We ran DFT-LDA on lanthanum-doped ZrO2, antipolar orthorhombic phase (Pbca), 6.25% of cation sites doped, 1.56% of oxygen sites vacant as compensation (in-plane lattice fixed to the polar phase's (111) plane at -2% biaxial strain, most stable orientation of this phase, one Zr30La2O63 special quasirandom structure) (remark: not checked against measurements) and found that its relative energy with respect to the ferroelectric Pca2_1 film is -3.8 meV per formula unit.